Simulation summary

Formula  Case  Theory  Remark  Result
amorphous In-Ga-Zn oxide (In:Ga:Zn = 1:1:2)  O atom (bonded to 3 In; 2.70 Å from the defect) at an O vacancy holding two H (charge 0; as two H on metals; the missing O was bonded to 3 In and 1 Zn; nearest metals In at 2.1 Å, Zn at 2.3 Å, In at 2.5 Å, In at 2.6 Å and Zn at 3.4 Å)  r2SCAN meta-GGA  not checked against measurements; a learned potential made the glass; includes a lasting rearrangement of the glass; with the core hole its sign may differ  O 1s XPS binding energy shift (initial-state approximation) referenced to the mean of all O sites in the defect-free film -0.30 eV; change in the atom's initial-state O 1s binding energy on introducing the defect -0.02 eV
amorphous InGaZnO4 (cooled at 270 K/ps)  O atom (bonded to 2 In, 1 Ga and 1 Zn; 3.30 Å from the defect) at interstitial H (charge -1; as H on metal; nearest metals In at 1.8 Å, Zn at 2.0 Å, Zn at 2.5 Å, Ga at 3.2 Å and Zn at 3.2 Å)  r2SCAN meta-GGA  not checked against measurements; a learned potential made the glass; usually not the lowest form at this charge; includes a lasting rearrangement of the glass; without the cell's charged background, about 0.2 eV higher per unit of positive charge; with the core hole its sign may differ  O 1s XPS binding energy shift (initial-state approximation) referenced to the mean of all O sites in the defect-free film -0.02 eV; change in the atom's initial-state O 1s binding energy on introducing the defect -0.01 eV
amorphous In-Zn-O with In:Zn = 5:1  O atom (bonded to 2 In and 1 Zn; 1.77 Å from the defect) at interstitial H (charge -1; as a hydroxyl; nearest metals Zn at 2.1 Å, In at 2.5 Å, In at 2.5 Å, In at 2.6 Å and In at 3.2 Å)  r2SCAN meta-GGA  not checked against measurements; a learned potential made the glass; it may ionize in a larger cell; metals trap two of the electrons, and in HSE06 such forms are almost never as stable as charge +1; without the cell's charged background, about 0.2 eV higher per unit of positive charge; with the core hole its sign may differ  O 1s XPS binding energy shift (initial-state approximation) referenced to the mean of all O sites in the defect-free film 0.07 eV; change in the atom's initial-state O 1s binding energy on introducing the defect 0.15 eV
amorphous In-Ga-Zn-O (In:Ga:Zn = 2:1:1)  O atom (bonded to 3 In and 1 Ga; 2.74 Å from the defect) at an O vacancy holding two H (charge 0; as two H on metals; the missing O was bonded to 4 In; nearest metals In at 1.9 Å, In at 2.4 Å, In at 2.6 Å, In at 3.5 Å and In at 3.6 Å)  r2SCAN meta-GGA  not checked against measurements; a learned potential made the glass; includes a lasting rearrangement of the glass; with the core hole its sign may differ  O 1s XPS binding energy shift (initial-state approximation) referenced to the mean of all O sites in the defect-free film 0.26 eV; change in the atom's initial-state O 1s binding energy on introducing the defect 0.03 eV
amorphous Ga-Zn-O with Ga:Zn = 1:2  O atom (bonded to 2 Ga and 2 Zn; 3.59 Å from the defect) at interstitial H (charge +1; as a hydroxyl; nearest metals Ga at 2.4 Å, Zn at 2.5 Å, Zn at 2.5 Å, Zn at 2.6 Å and Zn at 2.8 Å)  r2SCAN meta-GGA  not checked against measurements; a learned potential made the glass; includes a lasting rearrangement of the glass; without the cell's charged background, about 0.2 eV higher per unit of positive charge; with the core hole its sign may differ  O 1s XPS binding energy shift (initial-state approximation) referenced to the mean of all O sites in the defect-free film 0.24 eV; change in the atom's initial-state O 1s binding energy on introducing the defect 0.24 eV
amorphous In-Ga-Zn-O (In:Ga:Zn = 2:1:2)  O atom (bonded to 2 In and 1 Zn; 3.37 Å from the defect) at an O vacancy holding one H (charge +1; as H on metal; the missing O was bonded to 3 In; nearest metals In at 2.1 Å, In at 2.1 Å, In at 2.6 Å, In at 3.3 Å and Zn at 3.5 Å)  r2SCAN meta-GGA  not checked against measurements; a learned potential made the glass; without the cell's charged background, about 0.2 eV higher per unit of positive charge; with the core hole its sign may differ  O 1s XPS binding energy shift (initial-state approximation) referenced to the mean of all O sites in the defect-free film -0.48 eV; change in the atom's initial-state O 1s binding energy on introducing the defect 0.10 eV
amorphous In-Ga-Zn-O (In:Ga:Zn = 1:1:4)  O atom (bonded to 1 In and 3 Zn; 2.95 Å from the defect) at an O vacancy (charge +2; the missing O was bonded to 2 In and 2 Zn; nearest metals Zn at 2.4 Å, In at 2.4 Å, In at 2.4 Å, Zn at 2.9 Å and Zn at 3.4 Å)  r2SCAN meta-GGA  not checked against measurements; a learned potential made the glass; without the cell's charged background, about 0.2 eV higher per unit of positive charge; with the core hole its sign may differ  O 1s XPS binding energy shift (initial-state approximation) referenced to the mean of all O sites in the defect-free film 0.12 eV; change in the atom's initial-state O 1s binding energy on introducing the defect 0.31 eV
amorphous In-Ga-Zn-O (In:Ga:Zn = 1:3:6)  O atom (neighbours Ga at 1.87 Å (which has 4 O), Zn at 1.96 Å (4 O), In at 2.17 Å (6 O), Zn at 2.24 Å (5 O)), melt-quench model no. 3, without defects  r2SCAN meta-GGA  not checked against measurements; a learned potential made the glass  O 1s XPS binding energy shift (initial-state approximation) referenced to the mean of all O sites in the defect-free film 0.09 eV
amorphous In-Ga-Zn-O (In:Ga:Zn = 4:2:3)  O atom (bonded to 1 In, 2 Ga and 1 Zn; 2.83 Å from the defect) at an O vacancy holding one H (charge +1; as H on metal; the missing O was bonded to 2 In and 1 Ga; nearest metals Ga at 1.6 Å, In at 2.1 Å, In at 2.9 Å, In at 3.1 Å and Ga at 3.2 Å)  r2SCAN meta-GGA  not checked against measurements; a learned potential made the glass; without the cell's charged background, about 0.2 eV higher per unit of positive charge; with the core hole its sign may differ  O 1s XPS binding energy shift (initial-state approximation) referenced to the mean of all O sites in the defect-free film 0.20 eV; change in the atom's initial-state O 1s binding energy on introducing the defect -0.08 eV
amorphous In-Ga-O with In:Ga = 2:1  O atom (bonded to 2 In and 2 Ga; 3.19 Å from the defect) at interstitial H (charge -1; as a hydroxyl; nearest metals In at 2.4 Å, In at 2.6 Å, In at 2.7 Å, In at 2.8 Å and Ga at 3.1 Å)  r2SCAN meta-GGA  not checked against measurements; a learned potential made the glass; metals trap two of the electrons, and in HSE06 such forms are almost never as stable as charge +1; without the cell's charged background, about 0.2 eV higher per unit of positive charge; with the core hole its sign may differ  O 1s XPS binding energy shift (initial-state approximation) referenced to the mean of all O sites in the defect-free film 0.30 eV; change in the atom's initial-state O 1s binding energy on introducing the defect 0.41 eV
amorphous In-Ga-Zn oxide (In:Ga:Zn = 2:1:3)  O atom (bonded to 1 In and 3 Zn; 3.37 Å from the defect) at an O vacancy (charge 0; the missing O was bonded to 2 In and 2 Zn; nearest metals Zn at 1.6 Å, In at 1.7 Å, In at 2.4 Å, Zn at 2.4 Å and Zn at 3.7 Å)  r2SCAN meta-GGA  not checked against measurements; a learned potential made the glass; with the core hole its sign may differ  O 1s XPS binding energy shift (initial-state approximation) referenced to the mean of all O sites in the defect-free film -0.55 eV; change in the atom's initial-state O 1s binding energy on introducing the defect -0.29 eV
amorphous In2O3  O atom (bonded to 4 In; 3.02 Å from the defect) at an O vacancy holding two H (charge 0; as two H on metals; the missing O was bonded to 4 In; nearest metals In at 2.1 Å, In at 2.4 Å, In at 2.7 Å, In at 2.8 Å and In at 3.5 Å)  r2SCAN meta-GGA  not checked against measurements; a learned potential made the glass; includes a lasting rearrangement of the glass; with the core hole its sign may differ  O 1s XPS binding energy shift (initial-state approximation) referenced to the mean of all O sites in the defect-free film 0.17 eV; change in the atom's initial-state O 1s binding energy on introducing the defect 0.16 eV
amorphous In-Ga-Zn-O (In:Ga:Zn = 1:3:2)  O atom (bonded to 2 Ga and 1 Zn; 3.11 Å from the defect) at an O vacancy holding one H (charge -1; as H on metal; the missing O was bonded to 1 Ga and 3 Zn; nearest metals Ga at 1.6 Å, Zn at 1.6 Å, Ga at 2.0 Å, Ga at 3.2 Å and Ga at 3.3 Å)  r2SCAN meta-GGA  not checked against measurements; a learned potential made the glass; it may ionize in a larger cell; metals trap two of the electrons, and in HSE06 such forms are almost never as stable as charge +1; without the cell's charged background, about 0.2 eV higher per unit of positive charge; with the core hole its sign may differ  O 1s XPS binding energy shift (initial-state approximation) referenced to the mean of all O sites in the defect-free film -0.23 eV; change in the atom's initial-state O 1s binding energy on introducing the defect -0.17 eV